Calculated properties

When Al₅As₃Se₃ (Pmm2, no. 25) (external pressure of 2 GPa) is calculated with LDA, the computed smallest direct gap is 1.124 eV.
We ran r2SCAN on Fe3Al (Fm-3m) (-2% biaxial strain in the (111) plane) and found that its computed band gap is 0.00 eV. Measurements on unstrained Fe3Al (Fm-3m) find a band gap of 0 eV (metallic, no gap).
We ran MACE-MPA-0 (machine-learned potential) on MgSn₅Te₆ (magnesium tin telluride) (C2/m, no. 12) and found that its bulk modulus is 36 GPa.
When ordered Hf₀.₅Ti₁.₅N (P4mm, no. 99) (uniaxial strain ∥ [001]: +0.75%) is calculated with HSE06, the volume is 12.9 Å³ per atom.
When orthorhombic TiNiSi (Pnma, no. 62) (uniaxial strain ∥ [100]: -1%) is calculated with r2SCAN, the longest distance from Si to its first shell of neighbours is 2.622 Å and the mean transverse strain is 0.258 %.
We ran HSE06 on palladosilicide (Pd₂Si) (uniaxial strain ∥ [112̄0]: +0.75%) and found that its density of states within about 0.2 eV of the Fermi level is 0.162 states/eV per atom, its energy relative to the unstrained cell is 0.245 meV/atom and its uniaxial stress, positive in tension is 0.754 GPa.
When the Ta-V-Ir compound TaVIr₁₀ (Imm2, no. 44) is calculated with MVS, the density of states within about 0.4 eV of the Fermi level is 0.840 states/eV per atom.
We ran PBEsol on MnPt₇Si₂ (manganese platinum silicide) (I4/mmm, no. 139) (uniaxial strain ∥ [001]: -1%) and found that its mean transverse strain is 0.355 %.
We ran HSE06 on the Hf-Mn-Co compound Hf₅MnCo₄ (P4/mmm, no. 123) and found that its volume is 16.3 Å³ per atom.
When Ba₂CoB₂O₆ (R3̄m, no. 166) is calculated with MACE-MPA-0 (machine-learned potential), the volume is 13.2 Å³ per atom.
When the Ir-Cu-Ni compound Ir₄CuNi₃ (Fmm2, no. 42) is calculated with PBEsol, the volume is 12.6 Å³ per atom.
When Ca2SF2 (P-3m1) is calculated with LDA, the formation energy is -3.44 eV per atom.
We ran PET-OMat-S (machine-learned potential) on Hg₂MgSTe₂ (I4̄m2, no. 119) ((110) biaxial strain, ε = +1%) and found that its volume is 32.8 Å³ per atom.
We ran PBEsol on La4RuAg3 (Pmm2) and found that its bulk modulus is 58 GPa.
We ran HSE06 on the Mo-Ni compound Mo₅Ni (C2/m, no. 12) and found that its computed band gap is 0.00 eV.
When PbAu₂SiS₄ (I222, no. 23) is calculated with LDA, the electron effective mass is 0.54 electron masses.
We ran HISS on ordered Hf₀.₅Ti₀.₅NiGe₂ (P4mm, no. 99) (remark: without LO-TO splitting) and found that its highest zone-center phonon is 283 cm⁻¹.
When TiVB6 (Cm) is calculated with r2SCAN, the density of states within about 0.2 eV of the Fermi level is 0.214 states/eV per atom.
We ran DD-PBE0 on ordered AlSb₀.₅P₀.₅ (I4̄2d, no. 122) (external pressure of 2 GPa) and found that its computed smallest direct gap is 1.221 eV and its median energy of the optical transitions is 4.779 eV.
When ordered MgSn₀.₅Ge₀.₅O₃ (C2/m, no. 12) is calculated with HSE06, the computed smallest direct gap is 4.279 eV.
We ran PBEsol on FeBi₂F₈ (iron bismuth fluoride) (C2/m, no. 12) and found that its formation energy is -2.25 eV per atom.
We ran LDA on C₁₄H₁₂Cl₆Si₂ (P1̄, no. 2) (external pressure of 1.5 GPa) (remark: doubtful) and found that its hole mass (harmonic mean over directions) is 2.668 m_e.
When the Ta-Ir compound TaIr (Pmma, no. 51) is calculated with PBEsol, the formation energy is -0.58 eV per atom.
We ran r2SCAN on InSbO₄ (Cmcm, no. 63) and found that its bulk modulus is 64 GPa.